Y$_2$Zr$_2$N$_3$ (space group No. 12) / PBEsol / D$_{calc}$ 6.32 g/cc / energy above the convex hull of competing phases 17 meV per atom / electronic density of states at the Fermi level N(E$_F$) 0.36 per eV per atom
LaIrO4 (space group P21/c) / r2SCAN / D$_{calc}$ 7.91 g/cc / energy above the convex hull of competing phases 140 meV per atom / cohesive energy (E$_{coh}$) 5.69 eV per atom